Within DFT-LDA, LiV4NS4 (R-3m) is found to have an E$_f$ of -1.2 eV atom⁻¹.

CaNiIn4 (Cmcm) was studied in r²SCAN, where its E$_f$ equals -0.4 eV atom⁻¹.

Within r²SCAN, AgNaI$_2$ (Cmmm, #65) is found to have an E$_f$ of -0.9 eV atom⁻¹.

Within GGA-PBE, Ru$_2$SrC$_2$ (I4/mmm, #139) is found to have an E$_f$ of 0.1 eV atom⁻¹.

Co4B3P (P21/m) was studied in r²SCAN, where its E$_f$ equals -0.3 eV atom⁻¹.

Within GGA-PBE, Li2Pt (P6/mmm) is found to have an E$_f$ of -0.5 eV atom⁻¹.

SrPd2AuGa2 (Cmmm) was studied in r²SCAN, where its E$_f$ equals -0.7 eV atom⁻¹.

Within r²SCAN, IrSr (P6$_3$/mmc, #194) is found to have an E$_f$ of -0.4 eV atom⁻¹.

TiMgLi$_2$O$_4$ (P4/nmm, #129) was studied in GGA-PBE, where its E$_f$ equals -2.6 eV atom⁻¹.

Within r²SCAN, TlSnS2 (R-3) is found to have an E$_f$ of -0.4 eV atom⁻¹.

Within r²SCAN+rVV10, ZnRb$_2$Br$_4$ (P2$_1$/m, #11) is found to have an E$_f$ of -1.6 eV atom⁻¹.

As measured, AlF3(H2O)3 (phase not stated) has a formation enthalpy of -549.1 kcal/mol (298 K). Within r²SCAN+rVV10, AlF$_3$·3H$_2$O (Pc, #7) is found to have an E$_f$ of -2.0 eV atom⁻¹.

Rh5PtB2 (Pmn21) was studied in r²SCAN, where its E$_f$ equals -0.2 eV atom⁻¹.

LiNaGeO$_3$ (Cm, #8) was studied in r²SCAN, where its E$_f$ equals -2.0 eV atom⁻¹.

Within GGA-PBE, RhRbO$_2$ (P6$_3$/mmc, #194) is found to have an E$_f$ of -1.0 eV atom⁻¹.

Within r²SCAN+D4, Si$_2$H$_5$Cl$_2$ (P1, #1) is found to have an E$_f$ of -0.4 eV atom⁻¹.

Within r²SCANh, Zn2GaPN4 (I-42m) is found to have an E$_f$ of -0.6 eV atom⁻¹.

Within r²SCAN+rVV10, WAg$_2$S$_4$ (I$\bar{4}$2m, #121) is found to have an E$_f$ of -0.3 eV atom⁻¹.

Within r²SCAN, Na$_4$KRbAs$_2$ (R$\bar{3}$m, #166) is found to have an E$_f$ of -0.5 eV atom⁻¹.

Nb$_3$SrO$_6$ (P6$_3$/mcm, #193) was studied in r²SCAN, where its E$_f$ equals -2.9 eV atom⁻¹.

Within r²SCAN+rVV10, Ag2ZnSnTe4 (I-4) is found to have an E$_f$ of -0.2 eV atom⁻¹.

IrMnAs (P$\bar{6}$2m, #189) was studied in r²SCAN+rVV10, where its E$_f$ equals -0.3 eV atom⁻¹.

Within GGA-PBE, Ba$_2$GeSe$_4$ (P2$_1$/m, #11) is found to have an E$_f$ of -1.3 eV atom⁻¹.

Within r²SCAN, HfTiNi2Ir4 (I4/mmm) is found to have an E$_f$ of -0.7 eV atom⁻¹.

Within GGA-PBE, CsMn2P2 (I4/mmm) is found to have an E$_f$ of -0.5 eV atom⁻¹.

Experimentally, FeCl3 (trigonal, R-3) has a formation enthalpy of -397 kJ/mol, or -1.03 eV/atom. FeCl$_3$ (P$\bar{1}$, #2) was studied in r²SCAN+rVV10, where its E$_f$ equals -1.1 eV atom⁻¹.

Cd$_2$BaP$_2$ (Pnnm, #58) was studied in GGA-PBE, where its E$_f$ equals -0.5 eV atom⁻¹.

Within r²SCAN+rVV10, TlAgMnTe2 (I-4m2) is found to have an E$_f$ of -0.4 eV atom⁻¹.

MgNi3Ge2O8 (R-3m) was studied in r²SCAN+U, where its E$_f$ equals -1.9 eV atom⁻¹.

Within GGA-PBE, CuDyLa$_2$S$_5$ (Cmc2$_1$, #36) is found to have an E$_f$ of -1.9 eV atom⁻¹.

CsNbCl6 (P6322) was studied in GGA-PBE, where its E$_f$ equals -1.5 eV atom⁻¹.

Within r²SCAN, Co$_2$Gd$_2$Ba$_3$O$_{10}$ (P321, #150) is found to have an E$_f$ of -2.5 eV atom⁻¹.